Relaxed structures from a DFT study of PtF4 adsorbed on Si-terminated PtSi(011) (axes b < a < c) precovered with 12.7 Pt per nm²

They can include metastable forms and reference structures, such as a clean host or a free molecule. Learned potentials proposed many of the starting structures, and made any amorphous part.

A slab (F4Pt69Si48), relaxed in rev-vdW-DF2 with the first 48 atoms held:
121
Lattice="13.2958 0 0 -5.9615 11.8844 0 0 0 25" pbc="T T F"
Si 6.135 1.099 6
Si 12.101 1.52 6
Si 1.321 4.07 6
Si 7.286 4.491 6
Si -3.494 7.041 6
Si 2.472 7.462 6
Si 4.988 10.012 6
Si -2.342 10.433 6
Pt 3.877 0.831 6.859
Pt 8.06 2.352 6.859
Pt -0.938 3.802 6.859
Pt 3.245 5.323 6.859
Pt 7.544 6.773 6.859
Pt -1.569 8.294 6.859
Pt 2.729 9.744 6.859
Pt 6.912 11.265 6.859
Pt 10.164 0.376 7.21
Pt 1.167 1.826 7.21
Pt 5.35 3.347 7.21
Pt 9.648 4.797 7.21
Pt 0.535 6.318 7.21
Pt 4.834 7.768 7.21
Pt -4.279 9.289 7.21
Pt 0.019 10.739 7.21
Si 7.906 0.108 8.069
Si 10.422 2.658 8.069
Si 3.091 3.079 8.069
Si 5.607 5.629 8.069
Si -1.723 6.051 8.069
Si 0.793 8.601 8.069
Si 6.758 9.022 8.069
Si -4.021 11.572 8.069
Si 4.608 0.151 9.099
Si 7.124 2.701 9.099
Si -0.206 3.122 9.099
Si 2.31 5.672 9.099
Si 8.275 6.093 9.099
Si -2.505 8.643 9.099
Si 3.461 9.065 9.099
Si 5.977 11.615 9.099
Pt 0.567 0.984 9.958
Pt 4.866 2.433 9.958
Pt 9.049 3.955 9.958
Pt 0.051 5.405 9.958
Pt 4.234 6.926 9.958
Pt 8.533 8.376 9.958
Pt -0.58 9.897 9.958
Pt 3.719 11.347 9.958
Pt 6.968 0.473 10.235
Pt 11.161 1.962 10.238
Pt 6.337 4.938 10.248
Pt -2.662 6.407 10.246
Pt 1.532 7.913 10.207
Pt 5.82 9.379 10.234
Pt -3.283 10.887 10.226
Pt 2.163 3.428 10.273
Si -1.884 4.244 11.15
Si 6.587 7.214 11.148
Si 1.745 10.194 11.107
Si 2.922 1.264 11.172
Si 8.895 1.689 11.187
Si 4.068 4.671 11.229
Si -0.777 7.67 11.177
Si 7.723 10.617 11.173
Si 5.597 1.664 12.234
Si -0.418 1.255 12.305
Si 8.093 4.223 12.314
Si 0.805 4.583 12.264
Si 9.221 7.579 12.287
Si 4.404 10.565 12.261
Si 3.258 7.226 12.376
Si -1.552 10.178 12.376
Pt 10.097 5.41 12.844
Pt 0.857 6.893 12.782
Pt 5.289 8.389 12.818
Pt -3.964 9.871 12.838
Pt 0.444 11.367 12.83
Pt 10.488 0.969 12.898
Pt 1.593 2.373 12.897
Pt 5.656 3.917 12.921
Pt -1.13 3.419 13.237
Pt 7.305 6.336 13.234
Pt 2.5 9.431 13.165
Pt 3.716 0.471 13.273
Pt 7.894 2.087 13.306
Pt 3.027 5.029 13.34
Pt -1.769 8.017 13.329
Pt 6.723 10.997 13.307
Si -0.194 6.598 14.849
Si 4.495 3.364 14.925
Pt 3.623 7.53 14.9
Si 8.205 9.555 14.908
Pt -1.08 10.398 14.943
Si 9.371 0.655 15.009
Pt 8.534 4.59 15.001
Pt -0.035 1.742 15.145
Si 2.206 1.079 15.151
Si 10.77 3.917 15.222
Si 5.931 6.75 15.302
Pt 7.072 0.229 15.403
Pt 5.922 9.145 15.465
Pt -2.502 6.362 15.57
Pt 8.206 7.295 15.6
Pt 3.299 10.157 15.614
Pt 6.636 2.926 15.682
Pt 2.24 3.461 15.659
Pt -0.298 4.421 15.673
Pt 5.509 11.815 15.713
Pt 4.425 1.154 15.81
Pt -3.088 9.103 16.023
Pt 1.708 6.228 16.138
Pt 4.382 5.287 16.196
Pt -4.967 11.362 16.3
Pt -0.452 8.231 16.423
Si 1.104 9.935 16.381
Pt 9.474 2.467 16.456
F 4.926 0.574 18.038
F 1.112 10.556 18.027
Pt 6.887 0.787 18.085
F 8.854 1.101 18.16
F 6.659 2.703 18.25

A slab (F4Pt69Si48), relaxed in rev-vdW-DF2 with the first 48 atoms held:
121
Lattice="13.2958 0 0 -5.9615 11.8844 0 0 0 25" pbc="T T F"
Si 6.135 1.099 6
Si 12.101 1.52 6
Si 1.321 4.07 6
Si 7.286 4.491 6
Si -3.494 7.041 6
Si 2.472 7.462 6
Si 4.988 10.012 6
Si -2.342 10.433 6
Pt 3.877 0.831 6.859
Pt 8.06 2.352 6.859
Pt -0.938 3.802 6.859
Pt 3.245 5.323 6.859
Pt 7.544 6.773 6.859
Pt -1.569 8.294 6.859
Pt 2.729 9.744 6.859
Pt 6.912 11.265 6.859
Pt 10.164 0.376 7.21
Pt 1.167 1.826 7.21
Pt 5.35 3.347 7.21
Pt 9.648 4.797 7.21
Pt 0.535 6.318 7.21
Pt 4.834 7.768 7.21
Pt -4.279 9.289 7.21
Pt 0.019 10.739 7.21
Si 7.906 0.108 8.069
Si 10.422 2.658 8.069
Si 3.091 3.079 8.069
Si 5.607 5.629 8.069
Si -1.723 6.051 8.069
Si 0.793 8.601 8.069
Si 6.758 9.022 8.069
Si -4.021 11.572 8.069
Si 4.608 0.151 9.099
Si 7.124 2.701 9.099
Si -0.206 3.122 9.099
Si 2.31 5.672 9.099
Si 8.275 6.093 9.099
Si -2.505 8.643 9.099
Si 3.461 9.065 9.099
Si 5.977 11.615 9.099
Pt 0.567 0.984 9.958
Pt 4.866 2.433 9.958
Pt 9.049 3.955 9.958
Pt 0.051 5.405 9.958
Pt 4.234 6.926 9.958
Pt 8.533 8.376 9.958
Pt -0.58 9.897 9.958
Pt 3.719 11.347 9.958
Pt 6.991 0.464 10.233
Pt 2.141 3.447 10.213
Pt -2.64 6.422 10.247
Pt 5.81 9.39 10.23
Pt 11.131 1.964 10.257
Pt 6.355 4.953 10.268
Pt 1.537 7.93 10.304
Pt -3.295 10.871 10.262
Si 2.896 1.287 11.098
Si 4.072 4.668 11.139
Si 6.545 7.241 11.149
Si 8.877 1.698 11.243
Si -1.899 4.243 11.159
Si -0.716 7.628 11.221
Si 1.802 10.193 11.222
Si 7.744 10.594 11.184
Si 5.531 1.713 12.242
Si 9.262 7.611 12.208
Si -0.481 1.296 12.339
Si 8.027 4.271 12.311
Si 0.782 4.707 12.259
Si 3.229 7.232 12.281
Si -1.582 10.138 12.325
Si 4.367 10.692 12.283
Pt 1.565 2.452 12.765
Pt 10.053 5.422 12.811
Pt 5.16 8.417 12.841
Pt 0.415 11.396 12.795
Pt 5.637 4.019 12.913
Pt 10.471 1.093 12.985
Pt 0.899 6.993 12.986
Pt -4.009 9.864 12.97
Pt 3.621 0.441 13.158
Pt 3.038 5.04 13.243
Pt 6.622 10.966 13.22
Pt 7.745 2.091 13.285
Pt -1.087 3.518 13.261
Pt 7.327 6.587 13.262
Pt -1.775 7.951 13.313
Pt 2.542 9.492 13.416
Si 7.894 8.585 14.679
Pt 8.591 4.311 14.843
Pt 4.898 6.561 14.791
Pt -1.245 10.383 14.835
Pt -0.004 1.49 14.884
Si 4.556 3.399 14.914
Si -0.193 6.453 15.051
Si 2.252 0.671 15.238
Si 0.949 9.63 15.34
Pt 7.137 0.126 15.427
Pt 2.288 3.075 15.43
Si 10.862 3.537 15.352
Pt 5.776 9.092 15.422
Pt 9.374 1.735 15.491
Pt -2.442 5.994 15.5
Pt 2.067 5.996 15.548
Pt 4.542 1.144 15.626
Pt -3.242 8.745 15.591
Pt -5.214 10.836 15.588
Si 3.273 10.921 15.563
Pt 5.388 11.715 15.598
Pt -0.21 4.163 15.778
Pt 6.646 2.849 15.929
Pt 8.274 6.705 16.037
Pt 2.982 8.585 15.95
Si 6.46 5.259 16.064
Pt -0.643 8.302 16.391
Pt 4.291 4.775 16.725
F 2.916 7.766 18.117
F 0.537 4.582 18.171
Pt 1.721 6.151 18.206
F 0.115 7.303 18.155
F 3.273 4.992 18.65

A slab (F4Pt69Si48), relaxed in rev-vdW-DF2 with the first 48 atoms held:
121
Lattice="13.2958 0 0 -5.9615 11.8844 0 0 0 25" pbc="T T F"
Si 6.135 1.099 6
Si 12.101 1.52 6
Si 1.321 4.07 6
Si 7.286 4.491 6
Si -3.494 7.041 6
Si 2.472 7.462 6
Si 4.988 10.012 6
Si -2.342 10.433 6
Pt 3.877 0.831 6.859
Pt 8.06 2.352 6.859
Pt -0.938 3.802 6.859
Pt 3.245 5.323 6.859
Pt 7.544 6.773 6.859
Pt -1.569 8.294 6.859
Pt 2.729 9.744 6.859
Pt 6.912 11.265 6.859
Pt 10.164 0.376 7.21
Pt 1.167 1.826 7.21
Pt 5.35 3.347 7.21
Pt 9.648 4.797 7.21
Pt 0.535 6.318 7.21
Pt 4.834 7.768 7.21
Pt -4.279 9.289 7.21
Pt 0.019 10.739 7.21
Si 7.906 0.108 8.069
Si 10.422 2.658 8.069
Si 3.091 3.079 8.069
Si 5.607 5.629 8.069
Si -1.723 6.051 8.069
Si 0.793 8.601 8.069
Si 6.758 9.022 8.069
Si -4.021 11.572 8.069
Si 4.608 0.151 9.099
Si 7.124 2.701 9.099
Si -0.206 3.122 9.099
Si 2.31 5.672 9.099
Si 8.275 6.093 9.099
Si -2.505 8.643 9.099
Si 3.461 9.065 9.099
Si 5.977 11.615 9.099
Pt 0.567 0.984 9.958
Pt 4.866 2.433 9.958
Pt 9.049 3.955 9.958
Pt 0.051 5.405 9.958
Pt 4.234 6.926 9.958
Pt 8.533 8.376 9.958
Pt -0.58 9.897 9.958
Pt 3.719 11.347 9.958
Pt 11.163 1.971 10.23
Pt 2.153 3.444 10.24
Pt 6.345 4.933 10.236
Pt -2.656 6.409 10.236
Pt 1.527 7.917 10.23
Pt 5.825 9.379 10.249
Pt 6.964 0.468 10.261
Pt -3.277 10.904 10.251
Si 2.89 1.299 11.135
Si -1.886 4.243 11.141
Si 6.583 7.212 11.138
Si 1.764 10.193 11.148
Si 8.883 1.7 11.19
Si 4.062 4.67 11.198
Si -0.768 7.659 11.195
Si 7.725 10.621 11.193
Si 4.49 10.553 12.235
Si 5.54 1.63 12.29
Si 8.066 4.194 12.344
Si 0.718 4.612 12.28
Si 3.266 7.187 12.283
Si 9.222 7.566 12.256
Si -0.367 1.241 12.358
Si -1.512 10.192 12.377
Pt 1.604 2.454 12.844
Pt 10.071 5.4 12.8
Pt 0.842 6.896 12.84
Pt 5.274 8.366 12.843
Pt -3.952 9.838 12.845
Pt 10.499 0.949 12.852
Pt 5.658 3.938 12.877
Pt 0.527 11.36 12.897
Pt 3.647 0.454 13.185
Pt -1.194 3.369 13.233
Pt 7.295 6.367 13.224
Pt 2.573 9.315 13.191
Pt 7.848 2.027 13.333
Pt 3.026 5.074 13.318
Pt -1.767 8.016 13.333
Pt 6.787 10.994 13.356
Si 9.241 0.425 14.808
Si 4.429 3.669 14.93
Pt 8.54 4.489 14.908
Si -0.237 6.557 14.928
Pt 0.105 1.595 15.023
Pt 3.746 7.468 14.96
Si 8.493 9.391 14.999
Pt -1.203 10.48 14.953
Si 1.111 9.866 15.088
Si 10.779 3.675 15.329
Si 5.972 6.807 15.296
Pt 2.186 3.322 15.48
Pt -2.507 6.103 15.467
Pt 6.1 9.215 15.518
Pt 7.044 0.309 15.627
Pt 4.324 1.309 15.628
Pt -0.29 4.294 15.629
Pt 11.37 0.062 15.655
Pt 6.524 3.012 15.668
Pt 8.257 7.147 15.657
Pt 3.389 10.107 15.673
Pt 1.802 6.02 15.947
Pt -2.816 8.711 16.001
Pt 9.264 2.223 16.243
Pt -5.311 11.209 16.271
Pt -0.024 8.331 16.354
Si 2.156 1.118 16.496
Pt 4.576 5.397 16.485
F 6.503 0.452 17.837
Pt 5.506 2.17 17.899
F 2.146 1.46 18.075
F 4.519 3.909 18.095
F 5.41 2.03 19.826

A slab (F4Pt69Si48), relaxed in rev-vdW-DF2 with the first 48 atoms held:
121
Lattice="13.2958 0 0 -5.9615 11.8844 0 0 0 25" pbc="T T F"
Si 6.135 1.099 6
Si 12.101 1.52 6
Si 1.321 4.07 6
Si 7.286 4.491 6
Si -3.494 7.041 6
Si 2.472 7.462 6
Si 4.988 10.012 6
Si -2.342 10.433 6
Pt 3.877 0.831 6.859
Pt 8.06 2.352 6.859
Pt -0.938 3.802 6.859
Pt 3.245 5.323 6.859
Pt 7.544 6.773 6.859
Pt -1.569 8.294 6.859
Pt 2.729 9.744 6.859
Pt 6.912 11.265 6.859
Pt 10.164 0.376 7.21
Pt 1.167 1.826 7.21
Pt 5.35 3.347 7.21
Pt 9.648 4.797 7.21
Pt 0.535 6.318 7.21
Pt 4.834 7.768 7.21
Pt -4.279 9.289 7.21
Pt 0.019 10.739 7.21
Si 7.906 0.108 8.069
Si 10.422 2.658 8.069
Si 3.091 3.079 8.069
Si 5.607 5.629 8.069
Si -1.723 6.051 8.069
Si 0.793 8.601 8.069
Si 6.758 9.022 8.069
Si -4.021 11.572 8.069
Si 4.608 0.151 9.099
Si 7.124 2.701 9.099
Si -0.206 3.122 9.099
Si 2.31 5.672 9.099
Si 8.275 6.093 9.099
Si -2.505 8.643 9.099
Si 3.461 9.065 9.099
Si 5.977 11.615 9.099
Pt 0.567 0.984 9.958
Pt 4.866 2.433 9.958
Pt 9.049 3.955 9.958
Pt 0.051 5.405 9.958
Pt 4.234 6.926 9.958
Pt 8.533 8.376 9.958
Pt -0.58 9.897 9.958
Pt 3.719 11.347 9.958
Pt 6.978 0.472 10.232
Pt 2.159 3.45 10.221
Pt -2.649 6.405 10.239
Pt 5.813 9.398 10.211
Pt 11.135 1.976 10.271
Pt 6.365 4.946 10.289
Pt 1.526 7.934 10.281
Pt -3.299 10.862 10.256
Si 2.894 1.273 11.105
Si 4.126 4.633 11.143
Si 6.546 7.254 11.131
Si 8.884 1.697 11.231
Si -1.908 4.242 11.187
Si -0.733 7.641 11.204
Si 1.789 10.201 11.182
Si 7.74 10.598 11.186
Si 0.759 4.7 12.193
Si 9.265 7.643 12.211
Si -0.487 1.309 12.309
Si 5.514 1.753 12.278
Si 8.001 4.239 12.34
Si 3.313 7.166 12.333
Si -1.612 10.128 12.342
Si 4.349 10.768 12.305
Pt 1.546 2.438 12.762
Pt 9.992 5.424 12.809
Pt 5.233 8.509 12.815
Pt 0.388 11.371 12.786
Pt 0.944 7.012 12.936
Pt 10.51 1.189 12.991
Pt 5.646 4.049 13.038
Pt -4.009 9.914 12.973
Pt 3.632 0.46 13.17
Pt 2.973 4.883 13.163
Pt 7.331 6.581 13.238
Pt 6.6 10.976 13.209
Pt 7.741 2.042 13.268
Pt -1.104 3.616 13.348
Pt -1.804 7.918 13.311
Pt 2.561 9.456 13.325
Pt 4.688 6.482 14.483
Si -0.326 5.759 14.611
Si 7.869 8.482 14.702
Pt 0.019 1.388 14.837
Pt 8.622 4.16 14.889
Pt -1.312 10.332 14.866
Si 4.734 3.495 15.192
Si 0.905 9.497 15.155
Si 2.251 0.657 15.265
Pt 2.414 3.087 15.401
Si 10.812 3.315 15.427
Pt 1.856 5.899 15.434
Pt 1.127 11.835 15.426
Pt 9.361 1.501 15.502
Pt -2.509 5.798 15.476
Pt -5.184 10.727 15.521
Si 3.276 10.78 15.513
Pt 4.521 1.092 15.649
Pt -3.262 8.585 15.588
Pt 5.717 8.857 15.578
Pt 5.421 11.538 15.619
Pt -0.565 7.817 15.8
Pt 2.906 8.46 15.849
Pt 6.757 2.593 15.872
Pt -0.269 3.843 16.007
Pt 8.211 6.536 16.027
Si 5.967 6.628 16.475
Pt 4.22 5.131 16.738
F -0.013 7.287 17.924
F 0.301 4.512 18.115
Pt 1.534 6.075 18.111
F 2.763 7.643 18.057
F 3.069 4.868 18.571

A slab (F4Pt69Si48), relaxed in rev-vdW-DF2 with the first 48 atoms held:
121
Lattice="13.2958 0 0 -5.9615 11.8844 0 0 0 25" pbc="T T F"
Si 6.135 1.099 6
Si 12.101 1.52 6
Si 1.321 4.07 6
Si 7.286 4.491 6
Si -3.494 7.041 6
Si 2.472 7.462 6
Si 4.988 10.012 6
Si -2.342 10.433 6
Pt 3.877 0.831 6.859
Pt 8.06 2.352 6.859
Pt -0.938 3.802 6.859
Pt 3.245 5.323 6.859
Pt 7.544 6.773 6.859
Pt -1.569 8.294 6.859
Pt 2.729 9.744 6.859
Pt 6.912 11.265 6.859
Pt 10.164 0.376 7.21
Pt 1.167 1.826 7.21
Pt 5.35 3.347 7.21
Pt 9.648 4.797 7.21
Pt 0.535 6.318 7.21
Pt 4.834 7.768 7.21
Pt -4.279 9.289 7.21
Pt 0.019 10.739 7.21
Si 7.906 0.108 8.069
Si 10.422 2.658 8.069
Si 3.091 3.079 8.069
Si 5.607 5.629 8.069
Si -1.723 6.051 8.069
Si 0.793 8.601 8.069
Si 6.758 9.022 8.069
Si -4.021 11.572 8.069
Si 4.608 0.151 9.099
Si 7.124 2.701 9.099
Si -0.206 3.122 9.099
Si 2.31 5.672 9.099
Si 8.275 6.093 9.099
Si -2.505 8.643 9.099
Si 3.461 9.065 9.099
Si 5.977 11.615 9.099
Pt 0.567 0.984 9.958
Pt 4.866 2.433 9.958
Pt 9.049 3.955 9.958
Pt 0.051 5.405 9.958
Pt 4.234 6.926 9.958
Pt 8.533 8.376 9.958
Pt -0.58 9.897 9.958
Pt 3.719 11.347 9.958
Pt 6.967 0.478 10.246
Pt 2.166 3.451 10.235
Pt 6.349 4.932 10.236
Pt -2.653 6.394 10.236
Pt 5.825 9.393 10.229
Pt 11.165 1.983 10.274
Pt 1.51 7.91 10.266
Pt -3.293 10.88 10.252
Si 2.928 1.283 11.128
Si 6.586 7.219 11.121
Si 1.751 10.2 11.111
Si 8.884 1.711 11.186
Si -1.899 4.24 11.227
Si 4.09 4.662 11.197
Si -0.766 7.631 11.226
Si 7.724 10.617 11.218
Si 5.643 1.687 12.243
Si 0.757 4.652 12.214
Si -0.474 1.294 12.311
Si 8.088 4.23 12.331
Si 3.227 7.122 12.338
Si 9.19 7.681 12.276
Si -1.586 10.188 12.285
Si 4.367 10.584 12.28
Pt 1.554 2.456 12.789
Pt 10.037 5.477 12.832
Pt 5.218 8.372 12.763
Pt 0.455 11.343 12.829
Pt 10.482 0.989 12.91
Pt 5.689 3.966 12.903
Pt 0.783 6.919 12.973
Pt -4.015 9.969 12.951
Pt 3.746 0.472 13.188
Pt 7.282 6.379 13.217
Pt 2.474 9.31 13.162
Pt 7.909 2.08 13.311
Pt 3.007 4.945 13.296
Pt -1.86 8.08 13.303
Pt 6.636 10.97 13.315
Pt -1.156 3.638 13.434
Si -0.449 5.694 14.716
Pt -0.038 1.384 14.795
Pt 3.618 7.374 14.855
Si 2.223 0.738 15.014
Si 4.507 3.575 14.967
Pt 8.513 4.601 14.99
Si 8.098 9.627 15.043
Pt -1.033 10.528 14.983
Si 9.673 0.49 15.085
Si 1.165 9.727 15.244
Si 5.907 6.603 15.285
Pt 2.274 3.104 15.435
Pt 5.861 8.986 15.425
Pt 7.294 0.275 15.497
Si 10.715 3.917 15.544
Pt -2.59 6.344 15.505
Pt 6.612 2.912 15.642
Pt 8.15 7.293 15.596
Pt -0.306 7.963 15.6
Pt 3.427 10.1 15.612
Pt 4.445 1.2 15.706
Pt 1.651 5.811 15.655
Pt -3.039 9.046 15.786
Pt 5.692 11.591 16.045
Pt -0.346 3.784 16.134
Pt 9.212 2.341 16.348
Pt 4.434 5.333 16.477
Pt -4.775 11.288 16.541
F 4.078 1.773 18.029
Pt 2.352 2.714 18.088
F 1.368 1 18.171
F 0.574 3.634 18.176
F 3.384 4.415 18.227
